Simulation summary

| compound | system | theory | remark | result |
|---|---|---|---|---|
| the reaction BH2OC(CH3)(CHC(CH3)(O))* → BHOC(CH3)(CHC(CH3)(O))* + H* on Ru(10-15) | - | optB88-vdW//rev-vdW-DF2 | not checked against measurements | reaction energy (each species adsorbed separately) -0.31 eV |
| the reaction Ta(CH3)(NH2)Cl2* + H* → Ta(NH2)Cl2* + CH4* on N-terminated ε-TaN(10-11) | - | r2SCAN+rVV10//rev-vdW-DF2 | this method puts whole depositions too far uphill | reaction energy (each species adsorbed separately) 0.46 eV |
| reaction CHCHCHCHC(CH)O* + O* → CHCHCHCHC(C)O* + OH* on the Ir(211) surface | - | r2SCAN+rVV10//rev-vdW-DF2 | not checked against measurements | reaction energy (each species adsorbed separately) 0.16 eV |
| SiF(a) → F(a) + Si(a) on the Mo5Si3(110) surface terminated by Si | - | r2SCAN+rVV10//rev-vdW-DF2 | not checked against measurements | reaction energy (each species adsorbed separately) 0.50 eV |
| amorphous Al2O3 with 7.2 × 10¹⁴ F atoms/cm² | reaction F* + MoOCl4 → Cl* + MoOFCl3, 1.11 nm² cell | HSE06-D3(BJ)//r2SCAN+rVV10 | not checked against measurements; one patch of a glass that a learned potential made; the slab has a lower form | reaction energy (from the separated reactants to the adsorbed products) -0.51 eV; reaction energy (from the separated reactants to the separated products) 0.09 eV; desorption energy of the gaseous product 0.60 eV |
| bond scission in MoO(H2O)N* to give MoON* and H2O* on a β-Mo2N(001) slab terminated by Mo and N atoms | - | RPBE//rev-vdW-DF2 | this method puts whole depositions too far uphill | reaction energy (each species adsorbed separately) 0.24 eV |
| Si0.5Ge0.5(100)-(2×1), with one H on each dimer atom | etch step (*Si)2(*SiH)GeH + H2O2(g) → (*Si)2GeH(OH) + *SiH(OH) (H2O2 breaking the Ge-Si dimer bond), at a site where one Ge atom starts bonded to H at 1.54, Si at 2.40, Si at 2.41, Si at 2.44 Å, 1.22 nm² cell | r2SCAN+rVV10 | not checked against measurements; one random arrangement of the alloy | reaction energy (from the separated reactants to the product) -4.66 eV |
| *CCCHCO → *CCHCC + *O over Cu(111) | - | optB88-vdW//rev-vdW-DF2 | not checked against measurements | reaction energy (each species adsorbed separately) 1.04 eV |
| Si(111) covered by 1 ML F (one per top Si atom) | etch step (*Si)SiF3 + F(g) → *Si• + SiF4(g) (F• breaking the last Si-Si back bond; once the site has reacted with 2 F2), 1.15 nm² cell | HSE06-D3(BJ)//r2SCAN+rVV10 with a CCSD(T) cluster correction | not checked against measurements; an adsorbed atom starts beneath the surface | reaction energy (from the separated reactants to the separated products) -4.95 eV |
| CHCCHCCH(ads) → CHCCH(ads) + CHC(ads) on RuAl(100) with Al termination | - | r2SCAN+rVV10//rev-vdW-DF2 | not checked against measurements | reaction energy (each species adsorbed separately) 1.30 eV |
| elementary step CH3N(CH)CH2CH2N(CH3)CH3* → CH3N(C)CH2CH2N(CH3)CH3* + H* at the Al/Ni-terminated (110) surface of NiAl | - | RPBE//rev-vdW-DF2 | not checked against measurements | reaction energy (each species adsorbed separately) -0.25 eV |
| reaction Me-amd* → CH3NC(CH3)NCH2* + H* on Ni(111) | Me-amd: N,N'-dimethylacetamidinate | r2SCAN+rVV10//rev-vdW-DF2 | not checked against measurements | reaction energy (each species adsorbed separately) -0.10 eV |
| conversion of adsorbed Ir(CO)3 and adsorbed AlH3Cl into adsorbed IrH(CO)3 and adsorbed AlH2Cl on Al/Ir-terminated IrAl(110) | - | r2SCAN+rVV10//rev-vdW-DF2 | this method puts whole depositions too far uphill; a bond is so stretched that an adsorbate may be little more than its pieces | reaction energy (each species adsorbed separately) -0.15 eV |
| amorphous HfO2 with 6.7 OH/nm² | reaction MoCl5 → MoCl4* + Cl* at a full inhibitor layer of butanethiol (bound by BuSH + OH* → C4H9S* + H2O; 3.3 per nm²), 1.19 nm² cell | r2SCAN+rVV10 | not checked against measurements; one patch of a glass that a learned potential made; other bonds change too | reaction energy (from the separated reactants to the adsorbed products) -0.79 eV |
| PH2* → PH* + H* on the Ni/Si-terminated NiSi(010) surface (lattice parameters b < a < c) | - | RPBE//rev-vdW-DF2 | not checked against measurements | reaction energy (each species adsorbed separately) -0.55 eV |
| amorphous Ta2O5 with 4.7 OH/nm² | reaction Ru(tmm)(CO)3 → Ru(tmm)(CO)2* + CO (Ru(tmm)(CO)3 = tricarbonyl(trimethylenemethane)ruthenium) at a full inhibitor layer of acetylacetone (enol) (bound by Hacac + OH* → C5H7O2* + H2O; 3.1 per nm²), less one molecule per cell,, 1.27 nm² cell | rev-vdW-DF2//r2SCAN+rVV10 | not checked against measurements; one patch of a glass that a learned potential made; the slab has a lower form | reaction energy (from the separated reactants to the adsorbed products) 0.58 eV; reaction energy (from the separated reactants to the separated products) 0.73 eV |
| *BHI → *BI + *H over Mo(321) | - | RPBE//rev-vdW-DF2 | not checked against measurements | reaction energy (each species adsorbed separately) -0.29 eV |
| amorphous TiO2 with 4.1 OH/nm² | reaction Ru(EtCp)(NC4H4) → RuC11H13N(H)* (in which the surface's O-H bond parts, with what it took from the surface in brackets; Ru(EtCp)(NC4H4) = (ethylcyclopentadienyl)(pyrrolyl)ruthenium), 1.46 nm² cell | HSE06-D3(BJ)//r2SCAN+rVV10 | not checked against measurements; one patch of a glass that a learned potential made | reaction energy (from the separated reactants to the adsorbed products) -1.98 eV |
| *CH2NH2 → *CHNH2 + *H over Rh(111) | - | RPBE//rev-vdW-DF2 | not checked against measurements | reaction energy (each species adsorbed separately) 0.03 eV |
| amorphous Si3N4 with 4.3 × 10¹⁴ F/cm² and 4.3 × 10¹⁴ NH/cm² | etch step (*N)SiF3 + HF(g) + NH3(g) → *NH + NH3(g) + SiF4(g) (HF breaking the last Si-N back bond, with NH3 as the proton's relay; once the site has reacted with 2 HF), at the Si that starts bonded to F at 1.57, F at 1.58, F at 1.58 and N at 1.67 Å, whose 1.67 Å bond breaks, 1.16 nm² cell | rev-vdW-DF2//r2SCAN+rVV10 | not checked against measurements; its edge-sharing tetrahedra may be unusually reactive; one patch of a glass that a learned potential made; one site of one small amorphous model; the surface is metastable, as it has a lower form | reaction energy (from the separated reactants to the separated products) -0.45 eV; reaction energy (from the separated reactants to the adsorbed products, before desorption) -1.03 eV; desorption energy of both gaseous products 0.59 eV |
| SiBr3Cl* dissociation to SiBr3* + Cl* over Si-terminated TiSi(210) (lattice constants b < c < a) | - | optB88-vdW//rev-vdW-DF2 | not checked against measurements | reaction energy (each species adsorbed separately) -1.91 eV |
| hydrogen-free a-SiOC containing 9 at.% carbon (Si42C10O64 cell) | reaction Si-O + NH3 → Si-NH2 + H-O of one molecule with one Si-O bond, at one 1.61 Å bond picked as typical, with the attacked Si bonded to 4 O, and the leaving O to 2 Si at an angle of 122° to the bond | PBE0-D3(BJ) on r2SCAN+rVV10 geometries | the same calculation in r2SCAN+rVV10 missed its lab check on reaction energies; the glass is a bond-switching model; other bonds change too | reaction energy (from the free gas and the empty glass, negative if favourable) 0.95 eV |
| the reaction SiClCH2CHCH2* → SiCH2CHCH2* + Cl* on Si-terminated PtSi(011) (axes b < a < c) | - | RPBE//rev-vdW-DF2 | not checked against measurements | reaction energy (each species adsorbed separately) -0.32 eV |
| *CH2C(O)CHCO → *CHC(O)CHCO + *H over Co(0001) | - | rev-vdW-DF2 | not checked against measurements | reaction energy (each species adsorbed separately) 0.31 eV |